an isolated system of one neutral hydrogen atom and one neutral carbon atom (head-on approach along the lowest potential curve found, at the stated c.m. energy) was studied in scalar-relativistic ωB97M-V (remark: not checked against measurements), where its distance of closest approach r_0 at E = 1000 eV equals 0.0627 Å.